Crystal, Space group, Case, Method, Theoretical band gap of the bands used [eV]
Rb2TiTeO6, R3, "temperature: 300, carriers: holes, doping: 19", r2SCAN's bands with HSE06's correction to the gap (without spin-orbit coupling), 3.95
YInO3, P63cm, "temperature: 300, carriers: electrons, doping: 19", r2SCAN's bands with HSE06's correction to the gap (without spin-orbit coupling), 3.56